First-principles data

When ZB ZnO containing 4.17% manganese (cation basis) (stress-free, one quasi-random Zn46Mn2O48 cell) is calculated with HSE06 on r2SCAN+rVV10 geometries (remark: not checked against measurements), the highest occupied level relative to that of the wurtzite phase, aligned at the anions is -0.02 eV and the E_CBM − E_CBM(wurtzite), aligned at the anions is -0.11 eV.
When zinc blende AlN with B on 8.33% of the cation sites and Gd on 8.33% of the cation sites (stress-free, one quasi-random Al40B4Gd4N48 cell) is calculated with HSE06 on r2SCAN+rVV10 geometries (remark: not checked against measurements; 4f levels left out), the highest occupied level relative to that of the wurtzite phase, aligned at the anions is -0.17 eV and the E_CBM − E_CBM(wurtzite), aligned at the anions is -0.82 eV.
When rock salt AlN with Y on 16.7% of the cation sites (stress-free, one quasi-random Al40Y8N48 cell) is calculated with HSE06 on r2SCAN+rVV10 geometries (remark: not checked against measurements), the highest occupied level relative to that of the wurtzite phase, aligned at the anions is 0.78 eV and the E_CBM − E_CBM(wurtzite), aligned at the anions is -0.20 eV.
We ran HSE06 on r2SCAN+rVV10 geometries on zinc blende AlN with Mg on 18.8% of the cation sites and compensating vacancies on 6.25% of the N sites (stress-free, one quasi-random Al39Mg9N45 cell) (remark: not checked against measurements) and found that its highest occupied level relative to that of the wurtzite phase, aligned at the anions is 0.09 eV and its E_CBM − E_CBM(wurtzite), aligned at the anions is 0.16 eV.